Calculated properties

We ran r2SCAN+SOC on the (111) surface of Y6Al2C (Fm-3m) (22.1 Å film) and found that its computed band gap is 0.00 eV.